Crystal	Case	Method	Quadrupole coupling eQVzz/h of ⁷⁵As [MHz]	Net spin on the atom (in its Voronoi cell) [electrons]
gallium arsenide	P_Ga defect, charge +1, spin 1/2, about C3v symmetry, nucleus: As with 1 P at 2.42 Å and 3 Ga at 2.50 Å, 3.96 Å from the atom with the most spin	PBEsol on HSE06 geometries	140	0.072